Calculated properties

crystal & space group & method & remark & calculated band gap Eg [eV] \\
\hline
Rb2Zn2Si8O19 & C2 & DFT-r2SCAN & - & 4.95 \\
Sc6ON2 & C2/m & DFT-HSE06 & - & 0.00 \\
Co2Pd & P-3m1 & DFT-HSE06 & - & 0.00 \\
C17H15N3O3 & Cc & DFT-HSE06 & - & 3.07 \\
Na6Zn(SO4)4·2H2O & P-1 & DFT-HSE06 & - & 7.05 \\
HoI2Cl & C2/m & r2SCAN+rVV10 & 4f levels left out & 3.23 \\
CsIn2TiBr6 & Cm & r2SCAN+U+rVV10 & - & 0.64 \\
C4H5NO3 & P212121 & DFT-HSE06 & - & 5.82 \\